Calculated properties

Crystal, Space group, Method, ΔE_f [eV per atom]
Li4ScPd3, #71, DFT-r2SCAN, -0.49